Task: estimate the hybrid DFT (HSE06) result for ordered TlSe0.25S0.75 (#42) (remark: doubtful: it includes the strain energy of another functional's geometry).
Answer: excess enthalpy over a mechanical mixture of I4/mcm TlSe and I4/mcm TlS 3.274 meV atom⁻¹